Computed values

Task: estimate the r²SCAN result for Sr3Sc2Ge3O12 [Ia-3d].
Answer: ρ 4.82 g/cm³, formation energy with respect to competing phases -44 meV atom⁻¹ and energy of cohesion 5.86 eV/atom

Task: estimate the r²SCAN result for orthorhombic Cu<sub>9</sub>K<sub>2</sub>S<sub>6</sub> [Pmm2].
Answer: ρ 4.64 g/cm³, formation energy with respect to competing phases 55 meV atom⁻¹, energy of cohesion 3.65 eV/atom and total DOS at the Fermi energy 0.23 per eV per atom